Simulation summary

| formula | system | theory | remark | result |
|---|---|---|---|---|
| α-cristobalite SiO2(101) with 4.9 single silanols per nm² | N atom (in C6H20N4Ta; bonded to 2 H and Ta; accepting an H bond from O) of the adsorbed product of the step O-Ta(NMe2)4* + NH3 → O-Ta(NH2)(NMe2)3* + HNMe2 (earlier: Ta(NMe2)5 binds at O-H and loses NMe2 as HNMe2), coverage 0.61 per nm² | r²SCAN on r²SCAN+rVV10 geometries | the product may have lower forms | N Bader charge (ground state) -1.33 e; N Bader charge (core-hole state, incl. hole charge) -1.30 e; screening electrons gained by the adsorbate with the core hole (Bader count, which overstates charge transfer) 0.13 |
| Cl diffusion in bulk Rh | - | r²SCAN | this method missed its lab check | energy of Cl in the substitutional position above its ground-state configuration there 0.00 eV; ΔE(Cl_Rh–V_Rh) vs. the lowest-energy Cl configuration there 0.44 eV; interstitial or interstitialcy Cl defect energy, with the most stable Cl state there as zero 2.51 eV |